Calculated properties

DFT (r2SCAN) predicts that TaFeRuPt (space group Pmmm) has a G-modulus of 118 GPa, an E of 306 GPa, a Poisson coefficient of 0.30, a mass density of 15.2 g/cm^3, a K of 248 GPa and a Ranganathan–Ostoja-Starzewski anisotropy index of 0.56.
DFT (r2SCAN) predicts that Cu2CoSe4 (space group C2/m) has a plasma frequency ω_p of 3.58 eV, a Fermi velocity v_F (rms) of 4.39 ×10⁵ m/s, a resistivity–mean free path product (ρλ) of 17.5 ×10⁻¹⁶ Ω m², a min. plasma freq. of 2.90 eV, a plasma frequency along the direction where it is highest of 4.08 eV and a product of resistivity and electron mean free path along the most favourable axis of 13.9 ×10⁻¹⁶ Ω m².
DFT (r2SCAN) gives La5RuSn3 (space group P63/mcm, #193) a La 5d projected DOS at the Fermi level (states/eV per La atom) of 0.60, a La 4f projected DOS at the Fermi level (states/eV per La atom) of 0.092, a Ru 4d projected DOS at the Fermi level (states/eV per Ru atom) of 0.64, a Sn 5s projected DOS at the Fermi level (states/eV per Sn atom) of 0.009 and a Sn 5p projected DOS at the Fermi level (states/eV per Sn atom) of 0.69.
DFT (r2SCAN) predicts that NaGd2CuS4 (space group Cmcm) has a ΔE_f of -1.8 eV per atom.
DFT (r2SCAN) predicts that VRhIr6 (space group P4/mmm, #123) has a ΔE_f of -0.3 eV per atom.
r2SCAN+U gives CrPO4 (space group P-1, #2) an n-type DOS effective mass of 10 m_e, a conduction band effective density of states N_c at room temperature of 8.5e+20 cm⁻³, an energy offset of the next same-spin conduction band of 0.00 eV, a hole mass of 11 m_e, a hole density-of-states effective mass of 9.3 m_e and a valence band effective density of states N_v at room temperature of 7.1e+20 cm⁻³.
DFT (r2SCAN) gives VMoAs4 (space group Cm, #8) a logarithmic volume derivative of the magnetic moment of 3.26 and a K of 134 GPa.
DFT (r2SCAN) gives Ba2IrPtIn4 (space group Amm2, #38) a K_0 of 51 GPa.
DFT (r2SCAN) gives Sc2Ni4Pd2B (space group P4/mmm, #123) a G-modulus of 55.7 GPa, an E of 151 GPa, a Poisson coefficient of 0.35, a mass density of 7.87 g/cm^3, a K of 170 GPa and a Ranganathan–Ostoja-Starzewski anisotropy index of 0.30.
DFT (r2SCAN) predicts that Rh4Pd5Ge4 (space group I4/m, #87) has a volume-specific absorption cross-section σ_abs/V of a small sphere in H₂O (400–700 nm) of 16 μm²/μm³ and a volume-specific absorption cross-section σ_abs/V of a small sphere in H₂O (700–1350 nm) of 5.4 μm²/μm³.
DFT (r2SCAN) gives HfZnAl (space group Imma) a cohesive energy E_c including the spin-orbit interaction of 4.13 eV per atom.
hybrid DFT (HSE06) predicts that K3Zn2MnF9 (space group P4/mmm, #123) has a theoretical band-gap energy of 4.3 eV.
DFT (r2SCAN) gives Fe2RhIr6 (space group P-1, #2) an unsigned on-site spin magnetic moment (Fe, w/ SOC) of 3.09 Bohr magnetons.
DFT (r2SCAN) predicts that SrScPt2Zn (space group I-4m2) has a spectral reflectance R(λ) at 450 nm of 42 %, a spectral reflectance R(λ) at 550 nm of 40 %, a spectral reflectance R(λ) at 633 nm of 46 % and a spectral reflectance R(λ) at 650 nm of 48 %.
DFT (r2SCAN) gives Cr2RuC (space group R3m, #160) a logarithmic volume derivative of the magnetic moment of 7.44 and a K of 224 GPa.
DFT (r2SCAN) gives Ag5Zn5Ga2 (space group C2/m, #12) a bare Drude plasma energy of 7.20 eV, a minimum unscreened plasma energy over polarizations of 6.30 eV, a lowest volume plasmon energy E_p of 10.38 eV, a plasmonic FOM (−Re ε/Im ε) at 633 nm of 1.3, an absorptance averaged over the solar spectrum in the opaque limit of 19 % and a T_lum (film thickness 10 nm) of 19 %.
DFT (r2SCAN) gives Y2RhGe2 (space group C2/m, #12) a plasma frequency ω_p of 2.78 eV, a Fermi velocity v_F (rms) of 3.91 ×10⁵ m/s, a resistivity–mean free path product (ρλ) of 27.0 ×10⁻¹⁶ Ω m², a min. plasma freq. of 2.22 eV, a plasma frequency along the direction where it is highest of 3.43 eV and a product of resistivity and electron mean free path along the most favourable axis of 20.7 ×10⁻¹⁶ Ω m².
r2SCAN+rVV10 predicts that KScUSe5 (space group Cmcm) has a nearest-neighbour spacing d(Se–Se) of 2.37 Å, a Sc–Se nearest-neighbor distance of 2.68 Å, a U–Se nearest-neighbor distance of 2.89 Å and a K–Se nearest-neighbor distance of 3.36 Å.
r2SCAN+rVV10 shifted to the HSE06 gap gives K2TlGaI4 (space group P2/m) a photon energy at which the direct absorption coefficient reaches 1 μm⁻¹ of 3.76 eV, a theoretical optical absorption onset relative to E_g of 0.18 eV, a photon energy at which the direct absorption coefficient reaches 10 μm⁻¹ of 4.29 eV, a direct contribution to the absorption coefficient at 589 nm of 0.00 per μm and an ideal solar cell efficiency for a 0.5 μm thick absorber with direct absorption only of 0.5 %.
DFT (r2SCAN) predicts that LaIn2Sn (space group P4/mmm, #123) has an electron occupation of the 5d subshell per lanthanum atom of 2.4, a DOS-weighted average of E − E_F over occupied La 5d states of -2.39 eV, an electron occupation of the 4f subshell per lanthanum atom of 0.2, a DOS-weighted average of E − E_F over occupied La 4f states of -1.15 eV, an electron occupation of the 5s subshell per indium atom of 1.2 and a DOS-weighted average of E − E_F over occupied In 5s states of -5.12 eV.
DFT (r2SCAN) predicts that Y3Ni2Rh2Si4 (space group Immm, #71) has a real relative permittivity (n² − k²) at 633 nm of -1.4 and an imaginary relative permittivity (2nk) at 633 nm of 13.
DFT (r2SCAN) predicts that ZrTiSb (space group Pnma, #62) has an unsigned on-site spin magnetic moment (Ti, w/ SOC) of 0.66 Bohr magnetons.
r2SCAN+rVV10 shifted to the HSE06 gap gives C16H8Br2N2 (space group Cc) a photon energy at which the direct absorption coefficient reaches 1 μm⁻¹ of 2.92 eV, a theoretical optical absorption onset relative to E_g of 0.01 eV, a photon energy at which the direct absorption coefficient reaches 10 μm⁻¹ of 2.92 eV, a direct contribution to the absorption coefficient at 589 nm of 0.00 per μm and an ideal solar cell efficiency for a 0.5 μm thick absorber with direct absorption only of 4.9 %.
hybrid DFT (HSE06) predicts that RbHSO4 (space group P21/c, #14) has a theoretical band-gap energy of 7.4 eV.